Simulation summary

Calculations on SnP (R3m) (carriers: holes) with HSE yield a smallest principal hole effective mass (HSE06) of 0.09 m₀, a largest eigenvalue of the HSE06 hole effective mass tensor of 1.08 m₀, an assured m*_DOS,h (HSE06) of 0.48 m₀, a hole Fermi surface complexity factor (HSE06) of 3.1, an assured valence-band Fermi surface complexity factor N_v*K* from HSE06 of 3.1 and a smallest HSE06 direct gap between the top two valence bands near the band edge of 1.35 eV.

With HSE, we obtain for GaGeAs₂ (P3̄m1) (carriers: holes) a smallest principal hole effective mass (HSE06) of 0.10 m₀, a largest eigenvalue of the HSE06 hole effective mass tensor of 1.13 m₀, an assured m*_DOS,h (HSE06) of 0.89 m₀, a hole Fermi surface complexity factor (HSE06) of 7.0, an assured valence-band Fermi surface complexity factor N_v*K* from HSE06 of 7.0 and a smallest HSE06 direct gap between the top two valence bands near the band edge of 0.36 eV.

With HSE, we obtain for CaCuO₂ (Cmcm) (carriers: holes) (remark: without spin-orbit coupling) a smallest principal hole effective mass (HSE06) of 0.45 m₀, a largest eigenvalue of the HSE06 hole effective mass tensor of 24.99 m₀, a valence-band DOS effective mass m_d* from HSE06 of 2.97 m₀, an assured m*_DOS,h (HSE06) of 2.97 m₀, a hole Fermi surface complexity factor (HSE06) of 4.4 and an assured valence-band Fermi surface complexity factor N_v*K* from HSE06 of 4.4.

With HSE, we obtain for BaLaAgO₂ (Cmcm) (carriers: holes) a smallest principal hole effective mass (HSE06) of 0.19 m₀, a largest eigenvalue of the HSE06 hole effective mass tensor of 38.28 m₀, an assured m*_DOS,h (HSE06) of 0.79 m₀, a hole Fermi surface complexity factor (HSE06) of 4.7, an assured valence-band Fermi surface complexity factor N_v*K* from HSE06 of 3.8 and a smallest HSE06 direct gap between the top two valence bands near the band edge of 2.17 eV.

With HSE, we obtain for ZrNbVWO₁₀ (P2) (carriers: holes) a smallest principal hole effective mass (HSE06) of 0.30 m₀, an assured m*_DOS,h (HSE06) of 2.27 m₀, a hole Fermi surface complexity factor (HSE06) of 11.4, an assured valence-band Fermi surface complexity factor N_v*K* from HSE06 of 4.7 and a smallest HSE06 direct gap between the top two valence bands near the band edge of 0.27 eV.

With HSE, we obtain for WMoS₈ (Amm2) (carriers: holes) a smallest principal hole effective mass (HSE06) of 0.70 m₀, an assured m*_DOS,h (HSE06) of 1.36 m₀, a hole Fermi surface complexity factor (HSE06) of 1.3, an assured valence-band Fermi surface complexity factor N_v*K* from HSE06 of 1.3 and a smallest HSE06 direct gap between the top two valence bands near the band edge of 0.03 eV.

With HSE, we obtain for TlPb₂Br₅ (I4/mcm) (carriers: holes) a smallest principal hole effective mass (HSE06) of 1.16 m₀, a largest eigenvalue of the HSE06 hole effective mass tensor of 1.32 m₀, a valence-band DOS effective mass m_d* from HSE06 of 4.45 m₀, an assured m*_DOS,h (HSE06) of 1.96 m₀, a hole Fermi surface complexity factor (HSE06) of 6.6 and an assured valence-band Fermi surface complexity factor N_v*K* from HSE06 of 2.0.

With HSE, we obtain for InSn₂Br₅ (I4/mcm) (carriers: holes) a smallest principal hole effective mass (HSE06) of 0.94 m₀, a largest eigenvalue of the HSE06 hole effective mass tensor of 1.30 m₀, a valence-band DOS effective mass m_d* from HSE06 of 4.18 m₀, an assured m*_DOS,h (HSE06) of 2.51 m₀, a hole Fermi surface complexity factor (HSE06) of 8.1 and an assured valence-band Fermi surface complexity factor N_v*K* from HSE06 of 3.7.

With HSE, we obtain for Pb₈MnTi₇O₂₄ (P4mm) (carriers: holes) (remark: without spin-orbit coupling) a smallest principal hole effective mass (HSE06) of 0.42 m₀, a largest eigenvalue of the HSE06 hole effective mass tensor of 1.09 m₀, a valence-band DOS effective mass m_d* from HSE06 of 0.69 m₀, an assured m*_DOS,h (HSE06) of 0.69 m₀, a hole Fermi surface complexity factor (HSE06) of 1.5 and an assured valence-band Fermi surface complexity factor N_v*K* from HSE06 of 1.5.

Calculations on Sr₅CaPb₂O₈ (I4̄2m) (carriers: holes) with HSE yield a smallest principal hole effective mass (HSE06) of 0.28 m₀, a largest eigenvalue of the HSE06 hole effective mass tensor of 0.30 m₀, an assured m*_DOS,h (HSE06) of 0.28 m₀, a hole Fermi surface complexity factor (HSE06) of 0.9, an assured valence-band Fermi surface complexity factor N_v*K* from HSE06 of 0.9 and a smallest HSE06 direct gap between the top two valence bands near the band edge of 1.65 eV.

Calculations on GeSeS (P2₁/c) (carriers: holes) with HSE yield a smallest principal hole effective mass (HSE06) of 0.60 m₀, a largest eigenvalue of the HSE06 hole effective mass tensor of 4.58 m₀, an assured m*_DOS,h (HSE06) of 1.55 m₀, a hole Fermi surface complexity factor (HSE06) of 1.8, an assured valence-band Fermi surface complexity factor N_v*K* from HSE06 of 1.6 and a smallest HSE06 direct gap between the top two valence bands near the band edge of 0.14 eV.

Calculations on BiV₂SbO₈ (C2) (carriers: holes) with HSE yield a smallest principal hole effective mass (HSE06) of 0.78 m₀, a largest eigenvalue of the HSE06 hole effective mass tensor of 3.19 m₀, an assured m*_DOS,h (HSE06) of 3.00 m₀, a hole Fermi surface complexity factor (HSE06) of 6.0, an assured valence-band Fermi surface complexity factor N_v*K* from HSE06 of 3.3 and a smallest HSE06 direct gap between the top two valence bands near the band edge of 0.86 eV.